Calculated properties

GGA-PBEsol run on SrInVF6 [P312, #149], in the unit cell of CaInVF6 finished: calculated band gap = 0.00 eV
HSE run on Hg3SnSe2Te2 [P4mm, #99] finished: calculated band gap = 0.00 eV
PBEsol+D3(BJ) run on Na4HgP2 [R-3m, #166] finished: calculated band gap = 0.93 eV
HSE run on InLaGe2O7 [C2/m] finished: calculated band gap = 4.59 eV
HISS+SOC run on Ca2Lu2O5 [P4/mmm, #123] finished: calculated band gap = 4.00 eV
mBEEF run on ScGe2SbTe5 [P3m1, #156], (0001) in-plane biaxial strain of +2% finished: calculated band gap = 0.40 eV
HISS run on SiSe2 [P-3m1] finished: calculated band gap = 1.23 eV; vs measured: SiSe2 (phase not stated): band gap 2.4 eV
r²SCAN run on Co4N [Pm-3m, #221], 16 GPa finished: calculated band gap = 0.00 eV